crystal	system	method	longest C–H bond in the adsorbed species [Å]	d_C–C of the adsorbed species [Å]	internal C-O bond length of the adsorbate [Å]	internal O-H bond length of the adsorbate [Å]
CH3CH2OH adsorbed on Rh(111) precovered with 1.9 (MeCp) per nm²	1.57 nm² cell	rev-vdW-DF2	1.11	1.51	1.45	0.99